DFT results

Task: estimate the r2SCAN result for monoclinic Au11CuSr [No. 12].
Answer: DOS at the Fermi level 0.24 per eV per atom

Task: estimate the r2SCAN result for tetragonal AuPd6Ni [No. 123] (remark: metallic, and in good metals electrons carry most of the heat).
Answer: B/G ratio 3.57, longitudinal acoustic velocity 4.43 km s⁻¹, transverse elastic wave velocity vt 2.00 km s⁻¹, mean sound velocity vm 2.26 km s⁻¹, Debye temperature 273 K and minimum lattice contribution to the thermal conductivity 0.78 W/m-K